DFT results

Within revPBE, iron cobalt nickel boride (Fe2CoNiB2) (space group Cm) (remark: doubtful: it includes the strain energy of another functional's geometry) is found to have an energy of mixing from Fe3NiB2 and Co3NiB2 in the Fmm2 structure of 0.864 meV/atom. FeCo2NiB2 (space group Cm) was studied in PBE (remark: doubtful: it includes the strain energy of another functional's geometry), where its energy of mixing from Fe3NiB2 and Co3NiB2 in the Fmm2 structure equals 5.699 meV/atom.